First-principles data

scalar-relativistic r2SCAN predicts that the Ca–Kr pair (neutral atoms, isolated) (lowest electronic state found, positive if the Kr end is positive) has a μ(R = 0.25 Å) of 2.87 D, a μ(R = 0.3 Å) of 2.22 D, a μ(R = 0.35 Å) of 1.49 D, a μ(R = 0.4 Å) of 1.77 D, a μ(R = 0.45 Å) of -2.24 D and a μ(R = 0.5 Å) of -2.07 D.
ωB97M-V//ωB97X-D3(BJ) gives the gas-phase reaction Hf(CH3)2Cp2 + cyclo[OSiH2OSiH2] → Hf(OSiH2OSiH2(cyclo[CHCHCHCHCH]))(CH3)2Cp (second reactant: a molecular model of a siloxane ring of two Si; surface modeled: silica) (remark: not checked against measurements) a ΔH of reaction at 298 K of -61.4 kJ/mol, a ΔG_r at 1 bar and 100 °C of -12.7 kJ/mol, a ΔG_r at 1 bar and 200 °C of 2.5 kJ/mol, a ΔG_r at 1 bar and 300 °C of 17.8 kJ/mol and a ΔG_r at 1 bar and 400 °C of 33.2 kJ/mol.
rev-vdW-DF2//r2SCAN+rVV10 predicts that the reaction BH3(g) → BH2* + H* (dissociative adsorption) at the two atoms of one dimer (bare Si and bare Si) on clean Si(001)-2x1, one C in the nearest non-bonded like site of the top layer (2.36 nm² cell) (remark: not checked against measurements) has an energy of adsorption before reaction, with negative values for bound states of -1.97 eV and a ΔE_rxn from the separated reactants to the product of -1.95 eV.
HSE06 hybrid DFT predicts that oxygen-site nitrogen in InGaZnO4 (space group P2/m) (with its cations ordered, on the O site with 2 Ga + 2 Zn neighbours at a mean 1.99 Å, net spin 2 μB at charge +3 and 1 μB at charge +2) (remark: one charge is never the lowest (negative U); the spin is unsure; an unsure charge correction; such barriers missed their lab check, and real ones can be far lower) has a Marcus barrier for electron capture in charge state +3 of 0.04 eV, a ΔE_b for hole capture, q = +2 (classical, from potential energy curves along the configuration coordinate) of 0.02 eV and a non-radiative hole-capture barrier by Marcus theory, starting from charge state +2 of 0.03 eV.
HSE06 + Boltzmann transport with a constant relaxation time predicts that SrPd2Ge2 (space group I4/mmm) (r2SCAN structure) (remark: the same calculation in r2SCAN missed its lab check on Hall coefficients for a constant mean free path) has an ordinary Hall coefficient for B ∥ a and ω_cτ ≪ 1 at 295 K (R_H < 0 for electrons) of 1.73 ×10⁻¹⁰ m³/C, a normal Hall coefficient at 295 K in a weak magnetic field parallel to c (negative for n-type conduction) of 0.104 ×10⁻¹⁰ m³/C and a directionally averaged low-field Hall coefficient R_0 at T = 295 K of 1.19 ×10⁻¹⁰ m³/C.
rev-vdW-DF2//r2SCAN+rVV10 gives octylphosphonic acid adsorbed on a-SiO2 with a surface OH coverage of 4.1 per nm² (2.90 nm² cell) (remark: not checked against measurements; one patch of a glass that a learned potential made; the slab has a lower form) a ΔE_ads for the molecularly adsorbed state (negative = stable) of -1.69 eV.
rev-vdW-DF2 predicts that the reaction RhF* + H* → Rh* + HF* on Al/Rh-terminated RhAl(110) (remark: this method missed its lab check; the saddle is only one stage's, and another may be higher; DFT didn't follow the whole path) has a reaction barrier referenced to the separately adsorbed reactants of 0.63 eV.
RPBE ΔSCF on r2SCAN+rVV10 geometries predicts that a Ru atom (bonded to 7 C, and to 3 Mo of the surface) of intact adsorbed (benzene)(1,3-cyclohexadiene)ruthenium on Mo(110) (clean surface) (coverage 0.89 per nm²) (remark: not checked against measurements; partly dissociated, with a bond stretched by over 18%; less sure for a transition metal in a compound) has a core-level Ru 3d5/2 binding-energy shift (relative to Ru bonded to 10 C in gaseous Ru(C6H6)(chd), after adding the adsorbate-free surface's work function) of -0.56 eV.